Compound & Symmetry & Case & Method & Remark & Result & observed \\
\hline
GeSb2Se2Te2 & R3m & sheet, 1 layer & DFT-LDA & doubtful & E$_{vac}$ − E$_{CBM}$ 5.1 eV & - \\
HfWFe$_{2}$ (110) surface & P4/mmm & 8.5 Å film & GGA-PBEsol & doubtful & N(E) within ~0.2 eV of E$_{F}$ 0.795 states/eV per atom; spin polarization near E$_{F}$ 29.36 %; maximum local spin moment 1.066 Bohr magnetons & - \\
tantalum carbide & - & (110) slab, about 8 Å thick, with Ti for the outermost Ta & GGA-PBEsol & - & N(E) within ~0.2 eV of E$_{F}$ 0.367 states/eV per atom & - \\
Zr$_{6}$CN$_{5}$ (100) surface & C2/m & 14.7 Å film & GGA-PBE & - & average nearest-neighbor distance 2.248 Å; extent of the slab's atomic coordinates along the surface normal 12.88 Å; shortest interatomic distance 2.175 Å & - \\
4H-zinc selenide (10$\bar{1}$0) surface & - & 10.3 Å film & GGA-PBEsol & - & VBM depth below vacuum 5.6 eV & ZnSe (phase not stated): ionisation energy = 6.82 eV (photothreshold) \\
Fe$_{3}$Co$_{2}$ & R$\bar{3}$m & - & DFT-LDA & - & N(E) within ~0.2 eV of E$_{F}$ 1.061 states/eV per atom; spin polarization near E$_{F}$ -39.14 %; maximum local spin moment 2.435 Bohr magnetons & - \\
Mn$_{3}$ZnS$_{4}$ & Pm$\bar{3}$m & - & DFT-LDA & - & atomic volume 14 Å³ per atom & - \\
TiNb & Cmmm & - & SevenNet-0 (machine-learned potential) & - & formation enthalpy 0.0 eV/atom & - \\